First-principles data

compound & method & remark & result \\
\hline
Se(10$\bar{1}$0) (P3$_{1}$21)/BAsO$_{4}$(100) (I$\bar{4}$) & r²SCAN+rVV10 & - & work of separation W$_{sep}$ 0.162 J/m2; closest atomic contact across the interface 2.80 Å; interfacial dipole -0.00880 eV \\
Pd(100) (Fm$\bar{3}$m)/Pt$_{2}$Si(112) (I4/mmm) & r²SCAN+rVV10 & - & work of separation W$_{sep}$ 3.59 J/m2; closest atomic contact across the interface 2.25 Å; contact potential difference Φ(Pd) − Φ(Pt$_{2}$Si) -0.125 eV \\
KF(100) (Fm$\bar{3}$m)/Ba$_{3}$SiO$_{5}$(001) (I4/mcm) & r²SCAN+rVV10 & - & work of separation W$_{sep}$ 0.508 J/m2; closest atomic contact across the interface 2.64 Å; interfacial dipole 0.648 eV \\
Fddd TiGe2(010) on Fm-3m SrO(100) & r²SCAN+rVV10 & this method failed a lab check: work of separation & work of separation W$_{sep}$ 0.608 J/m2 \\
SrF$_{2}$(111) (Fm$\bar{3}$m)/BaAgSb(0001) (P6$_{3}$/mmc) & r²SCAN+rVV10 & - & work of separation W$_{sep}$ 0.288 J/m2; closest atomic contact across the interface 2.66 Å; interfacial dipole 0.0195 eV \\
Mo$_{2}$B(001) (I4/mcm)/BaO(100) (Fm$\bar{3}$m) & r²SCAN+rVV10 & this method failed a lab check: work of separation & work of separation W$_{sep}$ 1.35 J/m2 \\
F-43m ZnTe(110) on R-3m RbSmS2(10-14) & r²SCAN+rVV10 & - & work of separation W$_{sep}$ 0.382 J/m2; closest atomic contact across the interface 2.35 Å; interfacial dipole 1.40 eV \\
LiI(100) (Fm$\bar{3}$m)/BaZrN$_{2}$(001) (P4/nmm) & r²SCAN+rVV10 & - & work of separation W$_{sep}$ 0.675 J/m2; closest atomic contact across the interface 2.17 Å; interfacial dipole 3.60 eV \\
Cmcm CaSO4(010) on I41/a ZrGeO4(001) & r²SCAN+rVV10 & - & work of separation W$_{sep}$ 0.701 J/m2; closest atomic contact across the interface 2.50 Å; interfacial dipole -0.421 eV \\
PtSi(011) (Pnma)/NbSb$_{2}$(20$\bar{1}$) (C2/m) & r²SCAN+rVV10 & - & work of separation W$_{sep}$ 1.63 J/m2; closest atomic contact across the interface 2.53 Å; contact potential difference Φ(PtSi) − Φ(NbSb$_{2}$) 0.202 eV \\
CaWO$_{4}$(001) with a TiN(001) overlayer & r²SCAN+rVV10 & this method failed a lab check: a work of adhesion's change between two substrates & work of separation W$_{sep}$ 0.730 J/m2; W$_{ad}$ (capped at 2γ_metal) 0.730 J/m2; contact angle θ 126 ° \\
HfIr$_{3}$(110) (Pm$\bar{3}$m)/ZnS(110) (F$\bar{4}$3m) & r²SCAN+rVV10 & this method failed a lab check: work of separation & work of separation W$_{sep}$ 2.58 J/m2 \\
ScAlO$_{3}$(100) (Pnma)/Sr$_{4}$As$_{2}$O(001) (I4/mmm) & r²SCAN+rVV10 & - & work of separation W$_{sep}$ 1.25 J/m2; closest atomic contact across the interface 2.38 Å; interfacial dipole 0.793 eV \\
ZrO2-terminated BaZrO$_{3}$(001) with a Ti(0001) overlayer & r²SCAN+rVV10 & this method failed a lab check: a work of adhesion's change between two substrates & work of separation W$_{sep}$ 2.12 J/m2; W$_{ad}$ (capped at 2γ_metal) 2.12 J/m2; contact angle θ 96.7 ° \\
P4/nmm LaOCl(001) on Fm-3m PbS(100), fit 2 & r²SCAN+rVV10 & - & work of separation W$_{sep}$ 0.271 J/m2; closest atomic contact across the interface 3.35 Å; interfacial dipole 0.000225 eV \\
CaSnO$_{3}$(10$\bar{1}$4) (R$\bar{3}$)/BaWO$_{4}$(001) (I4$_{1}$/a) & r²SCAN+rVV10 & - & work of separation W$_{sep}$ 0.937 J/m2; closest atomic contact across the interface 2.23 Å; interfacial dipole 0.389 eV \\
PbCl$_{2}$(100) (Pnma)/CdTe(100) (F$\bar{4}$3m) & r²SCAN+rVV10 & - & work of separation W$_{sep}$ 0.616 J/m2; closest atomic contact across the interface 2.58 Å; interfacial dipole -0.446 eV \\
CdBr$_{2}$(0001) (P6$_{3}$mc) [4H polytype]/CdS(111)B (F$\bar{4}$3m), fit 2 & r²SCAN+rVV10 & - & work of separation W$_{sep}$ 0.309 J/m2; closest atomic contact across the interface 3.16 Å; interfacial dipole -0.539 eV \\
ZnO(11$\bar{2}$0) (P6$_{3}$mc)/HfO$_{2}$(210) (Pca2$_{1}$), fit 3 & r²SCAN+rVV10 & - & work of separation W$_{sep}$ 1.63 J/m2; closest atomic contact across the interface 1.96 Å; interfacial dipole -0.362 eV \\
Cmcm Sr2Ta2O7(010) on I-42d CuAlS2(101) & r²SCAN+rVV10 & - & work of separation W$_{sep}$ 0.739 J/m2; closest atomic contact across the interface 1.80 Å; interfacial dipole -1.27 eV \\
Mo(110) on La-ended La2SiO5(010) (X1 oxyorthosilicate structure) & r²SCAN+rVV10 & this method failed a lab check: a work of adhesion's change between two substrates & work of separation W$_{sep}$ 1.35 J/m2; W$_{ad}$ (capped at 2γ_metal) 1.35 J/m2; contact angle θ 127 ° \\
Fm-3m Ar(100) on I4/mmm Ca4Sb2O(001) & r²SCAN+rVV10 & - & work of separation W$_{sep}$ 0.103 J/m2; closest atomic contact across the interface 3.14 Å; interfacial dipole -0.528 eV \\
Ga$_{2}$O$_{3}$(100) (C2/m)/AlGaAs$_{2}$(100) (P$\bar{4}$m2) [zincblende (110)] & r²SCAN+rVV10 & - & work of separation W$_{sep}$ 0.697 J/m2; closest atomic contact across the interface 1.85 Å; interfacial dipole -0.556 eV \\
SrF$_{2}$(110) (Fm$\bar{3}$m)/CaSnO$_{3}$(001) (Pnma) & r²SCAN+rVV10 & - & work of separation W$_{sep}$ 0.948 J/m2; closest atomic contact across the interface 2.31 Å; interfacial dipole -0.801 eV \\